Simulation summary

a-Nb2O5, reaction Nb-O + CH3OH → Nb-OCH3 + H-O of one molecule with one Nb-O bond, for one 1.8 Å bond taken because it yields a low product, with the molecule placed alongside but not yet reacted, the attacked Nb being bonded to 5 O and the leaving O to 2 Nb at an angle of 142° to that bond by r2SCAN+rVV10 (remark: a learned potential made the glass; other bonds change too) -> Bader effective charge of the Nb being attacked 2.86 e, atoms-in-molecules (AIM) net charge of the leaving oxygen -1.11 e, Bader charge of the molecule-derived O -1.25 e, atoms-in-molecules (AIM) net charge of the transferred hydrogen 0.67 e